LAK on r2SCAN geometries run on amorphous InGaZnO4 of low density (5.53 g/cm³), Ga atom (bonded to 4 O; 3.95 Å from the defect) at interstitial H (charge -1; as H on metal; nearest metals Zn at 1.8 Å, In at 1.9 Å, Zn at 2.5 Å, Ga at 2.8 Å and In at 3.1 Å) (remark: such values missed their lab check; a learned potential made the glass; usually not the lowest form at this charge) finished: ⁷¹Ga quadrupole coupling constant (C_Q) = -12.0 MHz